{"compound": "Zr2MoIn", "space_group": "Fm-3m", "system": "(210) facet", "method": "DFT-r2SCAN", "surface energy [J/m²]": 1.89}
{"compound": "YMnSi", "space_group": "P4/nmm", "method": "DFT-r2SCAN", "largest atomic moment [μB]": 3.60, "magnetisation [T]": 0.00, "size of the spin polarisation at Fermi level [%]": 0.00, "lead of parallel spins over the best other order [meV per magnetic atom]": -162}
{"compound": "Zr5Ru19P12", "space_group": "P-62m", "method": "DFT-r2SCAN", "bulk modulus [GPa]": 251}
{"compound": "La3BeSi3", "space_group": "Imm2", "method": "DFT-r2SCAN", "remark": "the magnetic order is undecided", "largest atomic moment [μB]": 0.22, "magnetisation [T]": 0.00, "size of the spin polarisation at Fermi level [%]": 0.00, "lead of parallel spins over the best other order [meV per magnetic atom]": -4}